Simulation summary

Within GGA-PBEsol, Mg4Zn4S3O2SeTe2 in Pmm2 (remark: doubtful: the cell and its end members may not have kept one structure) is found to have a ΔE_mix vs. Pmm2 Zn8S3O2SeTe2 and Pmm2 Mg8S3O2SeTe2 of 7.845 meV/atom.